DFT results

formula & functional & remark & segregation energy from the same defect in bulk NiSi2 (negative if bound) [eV] \\
\hline
diffusion of the pair of substitutional Cu and a vacancy on Si sites along the Σ11 (113)[1-10] symmetric tilt grain boundary in fluorite NiSi2 & RPBE & not checked against measurements & -0.09 \\